Computed values

[r²SCAN] AlYCO in P63mc, N substitutional on C, 1 out of 8: ΔE_sub = -1.06 eV
[PBEsol] FeSc3C3 in Cmcm, Pt substitutional on Fe, 1 out of 4: ΔE_sub = 0.29 eV
[HSE06] Pd3Ba4 in I-43d, Li substitutional on Pd, 1 out of 12 (remark: doubtful: it includes the strain energy of another functional's geometry): ΔE_sub = 1.76 eV
[mBEEF] AlGa2BAs4 in Cm, S substitutional on As (site 1 of 4), 1 out of 36 (remark: doubtful: it includes the strain energy of another functional's geometry): ΔE_sub = 0.19 eV
[vdW-DF2] Hg3STe2 in C2, I substitutional on Te, 1 out of 8 (remark: doubtful: it includes the strain energy of another functional's geometry): ΔE_sub = -0.29 eV
[r²SCAN] Tl2LiSbCl6 in C2/m, Ti substitutional on Sb, 1 out of 4: ΔE_sub = -3.85 eV
[r²SCAN] ordered In0.5Ga0.5Sb in C222, Hg substitutional on In, 1 out of 8: ΔE_sub = 0.23 eV
[r2SCAN+rVV10] In2Pt3 in P63/mmc, Sn substitutional on In (site 1 of 3), 1 out of 16: ΔE_sub = 0.19 eV
[HSE06] monoclinic yttrium niobate, Pb substitutional on Y, 1 out of 4 (remark: doubtful: it includes the strain energy of another functional's geometry): ΔE_sub = 8.87 eV
[PBEsol] MoMnFeAl in P4mm, Cu substituting for Mn, 1 in 8: ΔE_sub = 0.71 eV
[r²SCAN] VBa2N3 in Cmce, P substitutional on N (site 2 of 3), 1 out of 12: ΔE_sub = 0.71 eV
[PET-OMAD-S (machine-learned potential)] Zn3Se2Te in Imm2, I substitutional on Se, 1 out of 10: ΔE_sub = 0.85 eV
[r2SCAN+SOC] Sc2Rh5B2Ge in P4/mbm, Ta substituting for Sc, 1 in 8 (remark: doubtful: it includes the strain energy of another functional's geometry): ΔE_sub = 1.94 eV
[optB86b-vdW] awaruite (FeNi3), Ge substitutional on Ni, 1 out of 24 (remark: doubtful: it includes the strain energy of another functional's geometry): ΔE_sub = -0.06 eV
[SevenNet-l3i5 (machine-learned potential)] Al4ZnNi2Ti in I4/mmm, vanadium substitutional on Ti, 1 out of 4: ΔE_sub = 0.83 eV
[HSE06] SnZr6Mg in P-6m2, Sc substitutional on Zr (site 1 of 2), 1 out of 18: ΔE_sub = 0.11 eV
[LDA] Zn3Ga2Ge3N8 in Cmm2, In substituting for Ge (site 2 of 2), 1 in 6 (remark: doubtful: it includes the strain energy of another functional's geometry): ΔE_sub = 1.22 eV
[r2SCAN+D3(BJ)-ATM] Al3GaInP5 in P1, Cd substitutional on Al (site 2 of 3), 1 out of 12 (remark: doubtful: it includes the strain energy of another functional's geometry): ΔE_sub = 2.05 eV
[PET-OMat-S (machine-learned potential)] mercury(II) fluoride (HgF2) in Fm-3m, In substitutional on Hg, 1 out of 16: ΔE_sub = -3.83 eV
[PET-OMat-S (machine-learned potential)] Si6C5Ge in C222, B substitutional on C (site 3 of 3), 1 out of 20: ΔE_sub = 0.43 eV
[PBEsol] Cu2RbBr3 in Cmcm, I substitutional on Br (4-fold site), 1 out of 12: ΔE_sub = 0.23 eV
[r2SCAN+rVV10] Ca4MgAg in P4/mmm, Au substituting for Ag, 1 in 4: ΔE_sub = -1.12 eV
[PBEsol] stannite CCdTS, Pd substitutional on Sn, 1 out of 4: ΔE_sub = 1.59 eV
[GAM] WCrN2 in Cm, Mo substitutional on W, 1 out of 8 (remark: doubtful: it includes the strain energy of another functional's geometry): ΔE_sub = -0.35 eV
[r²SCAN] Sn2ScBa3O9 in P-3m1, Ge substitutional on Sn, 1 out of 6: ΔE_sub = 0.35 eV
[PET-OMat-S+D3(BJ) (machine-learned potential)] ZrHf3S7Se in P3m1, I substitutional on S (site 1 of 7), 1 out of 28: ΔE_sub = 0.45 eV
[SCAN+rVV10] CrNaSe2 in P-3m1, Mn substitutional on Cr, 1 out of 9 (remark: doubtful: it includes the strain energy of another functional's geometry): ΔE_sub = 0.63 eV
[MACE-MPA-0 (machine-learned potential)] C15 NbCr2 in Fd-3m, Cu substituting for Cr, 1 in 16: ΔE_sub = 0.67 eV
[N12] orthorhombic CaGe2O5, Sn substitutional on Ca, 1 out of 4 (remark: doubtful: it includes the strain energy of another functional's geometry): ΔE_sub = 5.07 eV
[r²SCAN] Zn2Cd2Se3Te in R3m, In substitutional on Cd (site 1 of 2), 1 out of 8: ΔE_sub = 1.02 eV
[N12] MoZrHfN3 in P63mc, W substitutional on Mo, 1 out of 8 (remark: doubtful: it includes the strain energy of another functional's geometry): ΔE_sub = 0.18 eV
[PET-OMat-S (machine-learned potential)] Fe4Al3B2 in P4/mmm, Sn substituting for Al (next to 2 Al, 4 B and 8 Fe), 1 in 12: ΔE_sub = 3.18 eV